Computed values

Within ωB97X-D3(BJ), gaseous TeCl(NiPr2)⁺ (doublet, cation of: chloro(diisopropylamido)tellurium) (remark: the ion is at best metastable) is found to have a Te–Cl distance of 2.271 Å, a Te–N distance of 1.952 Å and a ∠Cl–Te–N of 99 °.